{"compound": "rhombohedral CrCl3", "system": "2D slab, 2 layers", "method": "optB88-vdW", "ionization potential [eV]": 6.80}
{"compound": "Sr2HfTiO6", "space_group": "I4/m, #87", "system": "(100) slab, 5.6 Å film", "method": "PBEsol", "ionization potential [eV]": 5.40}
{"compound": "ZrO2", "space_group": "P42/nmc", "system": "(100) surface, 3.6 Å film", "method": "HSE06@PBE", "ionization potential [eV]": 7.27}
{"compound": "Sm2O2Te", "space_group": "I4/mmm, #139", "system": "(101) slab, 3.8 Å film", "method": "r²SCAN", "ionization potential [eV]": 3.68}